Computed values

According to G0W0+BSE, HfIn2SiO7 [No. 8] (+1.6% [001] uniaxial strain) has a refractive index at 589 nm including excitonic effects of 1.921.